Calculated properties

| crystal | space group | system | lab value | method | remark | result |
|---|---|---|---|---|---|---|
| calcite-type GaBO3 | R-3c, no. 167 | - | - | DFT (r2SCAN) | - | ΔE_f -2.3 eV/atom |
| Gd-Ni-Pb compound Gd2Ni2Pb | Cmmm, no. 65 | - | - | DFT (r2SCAN) | - | computed band gap E_g 0.0 eV |
| 4H-SiC, doped with 10^19.25 cm⁻³ Al, grown at 1400 °C with anion share 1 | - | - | - | Our DFT code (r2SCAN) | - | common logarithm of the number of holes per cubic centimeter 18.49; log10(compensating charge concentration [cm^-3]) 12.74; thermodynamic supersaturation -0.320 eV |
| lithium barium molybdenum oxide (LiBa2MoO6) | Fm-3m, no. 225 | - | - | r2SCAN+U | - | ΔE_f -2.5 eV/atom |
| Ca2ZnGe2OS6 | P-421m, no. 113 | - | - | DFT (r2SCAN) | - | ρ_calc 3.22 g/cc; decomposition energy ΔE_d (compound minus competing phases) -10 meV/atom; E_coh 4.22 eV/atom |
| CN\|Si1Ge1\|H at +0.15% strain with 15×10¹² electrons per cm² | - | - | - | VASP (PBE, rigid bands) | - | Stark shift ΔE_g -31 meV; applied gate voltage -1.71 V; CET 1.73 nm |
| MoTe2 containing 10^18.5 Ta atoms/cm³, grown at 475 °C and anion richness 0.6 (0 = anion-poor, 1 = anion-rich) | - | - | - | VASP (PBEsol with hybrid band edges) | an upper limit | log10(compensating charge concentration [cm^-3]) 12 |
| ruthenium silicide (RuSi37) | R3, no. 146 | - | - | DFT (r2SCAN) | - | ρ_calc 2.48 g/cc; decomposition energy ΔE_d (compound minus competing phases) 70 meV/atom; E_coh 4.69 eV/atom |
| Ba-Ir compound BaIr2 | Fd-3m, no. 227 | (1 1 1) slab | - | DFT-PBE | - | work function 2.1 eV |
| barium germanide (Ba2Ge) | Pnma, no. 62 | (0 0 1) slab | - | r2SCAN+rVV10 | - | ionization energy 2.1 eV |
| zinc tungsten oxide (ZnWO4) | I-4, no. 82 | - | ZnWO4 (P2/c): density 7.8 g/cm³ (experimental density) | rev-vdW-DF2 | - | ρ_calc 3.57 g/cc; decomposition energy ΔE_d (compound minus competing phases) 112 meV/atom |
| palladium deposited at 0.001 monolayers per second on the (100) face of palladium at 368 K and −2% strain | - | - | - | DFT-PBE | - | activation energy for terrace diffusion 0.703 eV |